crystal & system & theory & remark & minimum E_seg with respect to an equivalent bulk CuAl₂ site (negative if bound) [eV] \\
\hline
(112) symmetric tilt grain boundary about the [11̄0] axis in θ-CuAl₂, with Zn replacing Cu & 1.21 solute atoms per nm² & RPBE & not checked against measurements; may include another fault beside the boundary; a lower structure may exist & -0.13 \\